DFT results

formula & system & method & remark & 0 K thermochemical threshold energy [eV] \\
\hline
gas-phase ion-pair formation e⁻ + GeMe3(CH2Ph) → GeMe2(CH2Ph)⁺ + CH3⁻ + e⁻ & - & ωB97M-V//ωB97X-D3(BJ) & not checked against measurements & 9.32 \\
loss of H⁻ from GeH2(OH2) on gas-phase electron attachment to leave neutral GeH(OH2) & - & CCSD(T)//ωB97X-D3(BJ) & not checked against measurements & 2.28 \\
the gas-phase dissociative electron attachment e⁻ + EtPO3H2 → CH3CH2PO2OH⁻ + H & parent molecule: ethylphosphonic acid & ωB97M-V//ωB97X-D3(BJ) & not checked against measurements & 0.86 \\
gas-phase dissociative electron attachment e⁻ + Ir(MeCp)(cod) → Ir(MeCp)⁻ + cod & cod: 1,5-cyclooctadiene & B2GP-PLYP-D3(BJ)//ωB97X-D3(BJ) & not checked against measurements & 4.60 \\